Within r2SCAN+rVV10 on rescaled rev-vdW-DF2 geometries, a layer of O adatoms on Al/Ru-terminated RuAl(110) (10.5 O atoms/nm²) (remark: the same calculation in rev-vdW-DF2 missed its lab check on pure metals; the slab may have a lower magnetic state) is found to have a ⟨E<sub>ads</sub>⟩ per O, reference H<sub>2</sub>O(g) − H<sub>2</sub>(g), negative if exothermic of -0.79 eV.